Computed values

Al2TeSe4 [I4/m], (101) slab, 9.7-Å-thick slab by HSE => mean distance to the nearest neighbour 2.386 Å, distance between the film's outermost nuclei 8.830 Å, shortest distance between two atoms 2.315 Å
BaPt2GeBi [P2_1/m], (100) slab, 4.8-Å-thick slab by r²SCAN => mean distance to the nearest neighbour 2.648 Å, distance between the film's outermost nuclei 2.930 Å, shortest distance between two atoms 2.458 Å
MgCdSSe [P4/mmm], (110) surface, 16.3 Å film by HSE => mean distance to the nearest neighbour 2.658 Å, distance between the film's outermost nuclei 14.23 Å, shortest distance between two atoms 2.481 Å
KN3 [R-3m], (10-10) surface, 10.7 Å film by HSE => mean distance to the nearest neighbour 1.555 Å, distance between the film's outermost nuclei 9.896 Å, shortest distance between two atoms 1.158 Å
SnRh5 [Cmmm], (010) slab, 17.4-Å-thick slab by r²SCAN => mean distance to the nearest neighbour 2.694 Å, distance between the film's outermost nuclei 15.39 Å, shortest distance between two atoms 2.662 Å
orthorhombic VYO3, (100) slab, 11.2-Å-thick slab by HSE => mean distance to the nearest neighbour 2.007 Å, distance between the film's outermost nuclei 10.18 Å, shortest distance between two atoms 1.862 Å
La2Al2Ge [Cmcm], (100) surface, 6.1 Å film by r²SCAN => mean distance to the nearest neighbour 2.824 Å, shortest distance between two atoms 2.491 Å
GaNi2V [P4/mmm], (110) slab, 5.6-Å-thick slab by r²SCAN => mean distance to the nearest neighbour 2.421 Å, distance between the film's outermost nuclei 4.337 Å, shortest distance between two atoms 2.368 Å
HfSnSe3 [P2_1/m], 2D slab, number of layers: 2 by r²SCAN+rVV10 => mean distance to the nearest neighbour 2.676 Å, height between the outermost atoms 16.02 Å, mean spacing of the layers 9.495 Å
Ru2Cr [P6_3/mmc], (10-10) slab, 3.6-Å-thick slab by GGA-PBEsol => mean distance to the nearest neighbour 2.262 Å, distance between the film's outermost nuclei 2.281 Å, shortest distance between two atoms 2.086 Å
ZnCa5O6 [C2/m], (010) slab, 14.9-Å-thick slab by HSE => mean distance to the nearest neighbour 2.247 Å, distance between the film's outermost nuclei 13.17 Å, shortest distance between two atoms 2.005 Å
CrGdO3 [Pnma], (001) slab, 10.5-Å-thick slab by GGA-PBEsol (remark: not the ground state) => mean distance to the nearest neighbour 2.001 Å, distance between the film's outermost nuclei 9.592 Å, shortest distance between two atoms 1.879 Å
W2Ta2C3Si [C2/m], (010) slab, 4.6-Å-thick slab by GGA-PBEsol => mean distance to the nearest neighbour 2.154 Å, distance between the film's outermost nuclei 3.828 Å, shortest distance between two atoms 2.077 Å
CoGeTe [Pbca], (001) surface, 5.5 Å film by HSE => mean distance to the nearest neighbour 2.351 Å, distance between the film's outermost nuclei 3.928 Å, shortest distance between two atoms 2.277 Å
ordered HfSb0.5As0.25P0.25 [P-3m1], (11-20) slab, 7.6-Å-thick slab by r²SCAN => mean distance to the nearest neighbour 2.632 Å, distance between the film's outermost nuclei 6.351 Å, shortest distance between two atoms 2.473 Å
AuBa3, (11-20) slab, t ≈ 14 Å, outermost Au atoms replaced with Ag by GGA-PBEsol => mean distance to the nearest neighbour 3.464 Å, height between the outermost atoms 12.03 Å, distance from a replaced site to the nearest atom of the rest of the film 3.267 Å